Computed values

formula; symmetry; system; method; result
In3Al2N4As; Imm2; +1.6% biaxial strain in the (001) plane; SCAN; density of states within about 0.2 eV of the Fermi energy 0.081 states/eV per atom
L10 VIr; P4/mmm, #123; -; GAM; θD from the mean sound velocity 430.8 K
tetragonal Y2PtZn; P4/mmm, #123; lattice parameters set to Y2NiZn values; SevenNet-l3i5 (machine-learned potential); bulk modulus K 101 GPa
orthorhombic LaMnGe; Pmmn, #59; +−+− spin arrangement; DFT-PBEsol; "lattice parameter along the a axis 4.170 Å; b-axis lattice constant 4.169 Å; c 7.243 Å; theoretical density 7.027 g cm⁻³; nearest-neighbor distance averaged over all atoms 2.713 Å"